crystal & symmetry & method & formation energy [eV per atom] \\
\hline
monoclinic Y$_{6}$Pt$_{3}$AlGa$_{2}$ & C2 & DFT-PBEsol & -0.90 \\